DFT results

compound	system	method	remark	adsorption energy for molecular (undissociated) adsorption, negative if favorable [eV]
alpha-cristobalite SiO2(101) with 4.9 surface hydroxyls per nm² present as single silanols	HfCl4 adsorbed on a full inhibitor layer of (dimethylamino)trimethylsilane (bound by SiMe3(NMe2) + H* → SiC3H9* + C2H7N; 2.5 per nm²), less one molecule per cell,, simulation cell cross-section 1.63 nm²	r²SCAN+rVV10	not checked against measurements	-1.13
clean (111) facet of Cu	RuO4 adsorbed on a full inhibitor layer of isopropanol (bound by iPrOH → C3H7O* + ½ H2; 3.4 per nm²), simulation cell cross-section 1.48 nm²	r²SCAN+rVV10	not checked against measurements; the inhibitors move aside, over an unknown barrier	-3.60
a-Al2O3 with a surface OH coverage of 7.2 per nm²	MoCl5 adsorbed on a full inhibitor layer of benzoic acid (bound by PhCOOH + OH* → C7H5O2* + H2O; 4.5 per nm²), simulation cell cross-section 1.11 nm²	r²SCAN+rVV10	not checked against measurements; one patch of a glass that a learned potential made; the slab has a lower form	-0.54
pristine TiN(100)	MoCl5 adsorbed on a full inhibitor layer of diethyl disulfide (bound by Et2S2 → 2 C2H5S*; 2.8 per nm²), simulation cell cross-section 1.78 nm²	optB88-vdW//r²SCAN+rVV10	not checked against measurements; its electronic state is in doubt; the adsorbed precursor is ionized, so this holds only at about one per cell	-1.44